Simulation summary

| Formula | Space group | Case | Theory | Result |
|---|---|---|---|---|
| KNaGe2As2 | - | slab cut parallel to the (11-20) plane, ~8 Å thick | HSE06 | calculated minimum direct band gap 1.205 eV |
| aluminum orthoniobate(100) | I4_1md | t_film = 9.7 Å | PBEsol | calculated minimum direct band gap 1.889 eV |
| BiInSb2Te6 | Pm | two-dimensional structure, number of layers: 1 | HSE06+D3(BJ) | calculated minimum direct band gap 1.260 eV |
| MgHg2Zn2Te5 | Imm2 | - | HISS | calculated minimum direct band gap 1.422 eV; directionally averaged hole effective mass (harmonic mean) 0.264 m0 |